## trigonal MgCd₃STe₃ (No. 156), (112̄0) face, t_film = 11.1 Å
optB86b-vdW results
ionization energy: 5.46 eV

## tetragonal GdNbO₄, (1 0 1) face, t_film = 4.7 Å
HSE06 results
electron affinity: 1.24 eV

## rhombohedral Ir₄BiAs₃S₄ (No. 146)
PBEsol results
bulk modulus: 175 GPa

## trigonal Zr₃VIn₂C₂ (No. 156)
LDA results
remark: doubtful: it includes the strain energy of another functional's geometry
formation energy: -0.64 eV/atom

## orthorhombic Ga₂Al₂PAs₃ (No. 38), neutral vacant As site (VAs) (site 1 of 2), 32 atoms per supercell, pure elements as reference
PBEsol results
formation energy: 3.25 eV

## monoclinic Ge₈S₃Se₅ (No. 6), Sb incorporated on the S sublattice (SbS) (site 2 of 3), 1 of 6 replaced
r²SCAN+rVV10 results
remark: doubtful
substitution energy: 1.52 eV

## cubic LiZrNiIn (No. 216)
sX-LDA results
calculated widest gap near the Fermi level: 0.216 eV
calculated gap between filled and empty levels: 0.216 eV

## trigonal Mg₂SiO₄ (No. 164), Pt incorporated on the Mg sublattice (PtMg) (site 2 of 2), 1 of 12 replaced
PBEsol+SOC results
net spin moment of the cell: 1.953 μB
largest spin moment on one atom: 1.232 μB
largest orbital moment on one atom, in size: 0.390 μB

## stannite Cu2HgSnSe4 (I-42m), V substituting for Sn, 1 in 5
r²SCAN+rVV10 results
substitution energy: -0.57 eV

## orthorhombic BaTa₆O₁₆ (No. 38)
HSE06 results
lattice constant a: 3.872 Å
lattice constant b: 10.28 Å
lattice constant c: 15.10 Å

## tetragonal RbLiTe (No. 129), neutral O in an interstitial position (Oᵢ), 48 atoms per supercell, pure elements as reference
PBEsol results
formation energy: -1.20 eV

## ScZr4Zn5 (P4/mmm), neutral Zn vacancy (site 3 of 3), 40-atom cell
PBEsol results
density of states within about 0.4 eV of the Fermi level: 0.741 states/eV per atom

## tetragonal CsNaHgTe₂ (No. 119)
SevenNet-l3i5 (machine-learned potential) results
formation energy: -0.74 eV/atom

## TiNH (P4/nmm)
HSE06 results
calculated band gap: 0.00 eV

## CaMgYZn (F-43m)
PBEsol results
volume: 25.0 Å³/atom

## Gd2Si2O7 (C2/m), neutral O vacancy (site 1 of 3), 33-atom cell, from the pure elements
HSE06 results
remark: doubtful: it includes the strain energy of another functional's geometry
formation energy: 6.00 eV

## tetragonal Au₂Cu₂SnBi (No. 107), Ag incorporated on the Au sublattice (AgAu) (next to 1 Au, 4 Bi, 4 Cu and 1 Sn), 1 of 10 replaced
LDA results
remark: doubtful: it includes the strain energy of another functional's geometry
substitution energy: 0.33 eV

## trigonal Rh₂Co (No. 164)
r²SCAN results
lattice constant a: 2.652 Å
lattice constant c: 12.76 Å
density: 11.31 g/cm³
mean distance to the nearest neighbour: 2.567 Å
shortest distance between two atoms: 2.471 Å

## orthorhombic BaCu₂HfSe₄ (No. 23), (1 0 0) face, t_film = 12.6 Å
HSE06 results
mean distance to the nearest neighbour: 2.538 Å
distance between the film's outermost nuclei: 13.08 Å
shortest distance between two atoms: 2.334 Å

## rhombohedral Sc₂Cu₃Ga (No. 166)
PBEsol results
density of states within about 0.4 eV of the Fermi level: 0.832 states/eV per atom

## tetragonal CaPtAl (No. 129), Hf incorporated on the Ca sublattice (HfCa), 1 of 8 replaced
r²SCAN results
substitution energy: 0.75 eV

## cubic Hg₃Se₂Cl₂ (No. 199), Bi incorporated on the Se sublattice (BiSe), 1 of 8 replaced
PBEsol results
substitution energy: 1.37 eV

## monoclinic MgCd₃Sn₂O₆ (No. 6), Sb incorporated on the Sn sublattice (SbSn) (site 2 of 2), 1 of 8 replaced
HSE06+D3(BJ) results
calculated widest gap near the Fermi level: 0.769 eV
calculated gap between filled and empty levels: 0.000 eV

## trigonal Co₂Ag (No. 164), (101̄1) face, t_film = 4.5 Å
PBEsol+DMFT results
largest lasting moment of a d shell in the paramagnet: 1.585 μB
largest instantaneous moment of a d shell: 1.851 μB
mass enhancement of the quasiparticles: 4.000